Simulation summary

monoclinic NiWO4 (#13) was studied in PBEsol+DMFT at 600 K, paramagnetic, where its maximum DMFT instantaneous local moment √⟨m_z²⟩ equals 1.89 Bohr magnetons, its maximum single-axis long-lived local moment of the paramagnetic phase from DMFT equals 1.8 Bohr magnetons and its DMFT band gap in the paramagnetic phase equals 3.2 eV. Measurements on it find a band gap of 2.97 eV (wolframite).
hexagonal CsPaS3 (#194) was studied in r2SCAN+rVV10, where its E_form equals -1.8 eV per atom.